Computed values

WC run on CsAcSe2 [P63/mmc], -0.8% biaxial strain in the (11-20) plane finished: calculated smallest direct gap = 2.499 eV
HSE06 hybrid DFT run on HfTi2Zn [P4/mmm, tetragonal] finished: lowest optical phonon at the zone centre (negative if imaginary) = 123.3 cm⁻¹
HSE06 hybrid DFT run on BaLaCu2Ge2 [P4mm] finished: formation energy = -0.51 eV per atom
PET-OMat-S (machine-learned potential) run on Li2YScSe4 [P2/m, monoclinic] finished: volume = 22.1 Å³ per atom
PET-OMAD-S (machine-learned potential) run on Rh2CuGa [Fm-3m, cubic] finished: longitudinal speed of sound in a polycrystal = 5.279 km/s, transverse speed of sound in a polycrystal = 2.685 km/s, elastic Debye temperature = 382.1 K
SCAN+rVV10 run on Cs4KClI4 [Immm] (remark: doubtful: it includes the strain energy of another functional's geometry) finished: energy of mixing from Cs5ClI4 and K5ClI4 in the Immm structure = 9.077 meV/atom
GGA-PBEsol run on TiRh2 [P2/m, monoclinic] finished: volume = 14.0 Å³ per atom
GGA-PBEsol run on ordered KSnTe0.5Se2.5 [P1, triclinic] (remark: doubtful: it relaxed to a cell whose proportions differ from the given one's by over 8%) finished: hole mass (harmonic mean over directions) = 1.453 m_e, shear modulus (Hill average) = 5.77 GPa, Young's modulus (Hill average) = 15.11 GPa, Poisson's ratio (Hill average) = 0.310, longitudinal speed of sound in a polycrystal = 2.214 km/s
HSE06 hybrid DFT run on MnSnF6 [Fm-3m, cubic] (remark: not the ground state; doubtful: two programs disagree under PBEsol) finished: lowest optical phonon at the zone centre (negative if imaginary) = -26.71 cm⁻¹
optB88-vdW run on Ge4C [R3m, rhombohedral] finished: density of states within about 0.2 eV of the Fermi level = 0.141 states/eV per atom
PBEsol+DMFT run on BaMnSO [P21/m] finished: largest lasting moment of a d shell in the paramagnet = 4.675 μB, largest instantaneous moment of a d shell = 4.709 μB
r2SCAN+SOC run on ordered InP0.6As0.4 [C2, monoclinic] finished: formation energy = -0.38 eV per atom
HSE06 hybrid DFT run on ordered BaCaSi0.5Ge0.5S4 [Pm, monoclinic] (remark: doubtful: it includes the strain energy of another functional's geometry) finished: energy of mixing from BaCaGeS4 and BaCaSiS4 in the P21/m structure = 1.021 meV/atom
GGA-PBEsol run on Sn3Cd2HgTe6 [P3m1] finished: formation energy = -0.12 eV per atom
MACE-MPA-0 (machine-learned potential) run on Ti4TaRu3Al2 [P4mm] finished: bulk modulus = 154 GPa
HSE06 hybrid DFT run on WF3 [C2/m], +0.8% biaxial strain in the (001) plane finished: calculated band gap = 1.08 eV
GGA-PBEsol run on germanium diarsenide [Pa-3, cubic] finished: lowest optical phonon at the zone centre (negative if imaginary) = 51.93 cm⁻¹
HSE06 hybrid DFT run on TaTi3 [I4/mmm, tetragonal] finished: density of states within about 0.2 eV of the Fermi level = 1.030 states/eV per atom, mean Fermi velocity = 3.985 10⁵ m/s
DFT-LDA run on Mg4ZnSe2Te3 [R3m] finished: hole mass (harmonic mean over directions) = 0.375 m_e
r2SCAN+D3(BJ) run on Bi2Se2ICl [Cm] finished: volume = 33.0 Å³ per atom
DFT-LDA run on YZn2Ge [P4/mmm, tetragonal] finished: formation energy = -0.46 eV per atom
PET-MAD-S 1.6 (machine-learned potential) run on BaSrPdGa [R3m, rhombohedral], external pressure of 2 GPa finished: lowest optical phonon at the zone centre (negative if imaginary) = 59.21 cm⁻¹
r2SCAN meta-GGA run on AlInWO6 [P312], +2% biaxial strain in the (10-10) plane finished: lattice constant c = 4.451 Å, density = 7.229 g/cm³, mean distance to the nearest neighbour = 1.954 Å, shortest distance from O to its first shell of neighbours = 1.916 Å, longest distance from O to its first shell of neighbours = 2.175 Å, strain normal to the (10-10) plane = -1.501 %
PET-OMAD-S (machine-learned potential) run on SrMgZn2Ga [Imm2, orthorhombic] finished: lowest optical phonon at the zone centre (negative if imaginary) = 98.81 cm⁻¹